Calculated properties

Q: What does optB88-vdW//rev-vdW-DF2 give for splitting of chemisorbed SiBr4 into adsorbed SiBr3 and a bromine adatom on Si-terminated MoSi2(112) with the tetragonal structure (remark: the same calculation in rev-vdW-DF2 missed its lab check)?
A: The energy barrier for the surface reaction from the adsorbed initial state is 0.37 eV and the TS energy vs. gas-phase reactant is -0.28 eV.

Task: estimate the RPBE//rev-vdW-DF2 result for the elementary step *OH → *H + *O on Rh(211).
Answer: energy barrier for the surface reaction from the adsorbed initial state 1.09 eV